| formula | case | theory | remark | oxygen-17 quadrupolar coupling C_Q [MHz] |
|---|---|---|---|---|
| amorphous InGaZnO4 (cooled at 270 K/ps) | O atom (bonded to 1 In and 2 Ga; 2.70 Å from the defect) at an O vacancy (charge +2; the missing O was bonded to 3 In and 1 Ga; nearest metals In at 2.0 Å, In at 2.2 Å, Ga at 2.8 Å, In at 2.8 Å and In at 3.5 Å) | LAK on r2SCAN geometries | such values missed their lab check; a learned potential made the glass; the structure isn't a minimum in HSE06; includes a lasting rearrangement of the glass | 6.07 |